- MnO6Pb2Pu [C2/m]: r2SCAN+U absolute local spin moment on Mn including SOC 3.35 μ_B, absolute local spin moment on Pu including SOC 2.48 μ_B
- Eu2I2O [Ibam]: r2SCAN+rVV10 absolute local spin moment on Eu including SOC 6.63 μ_B, total spin mag. moment incl. SO coupling 13.95 μB per formula unit
- La4O19Re6 [I23]: r²SCAN absolute local spin moment on Re including SOC 0.31 μ_B
- Cl8Li2NpPb [P-1]: r2SCAN+rVV10 absolute local spin moment on Np including SOC 2.71 μ_B, total spin mag. moment incl. SO coupling 2.87 μB per formula unit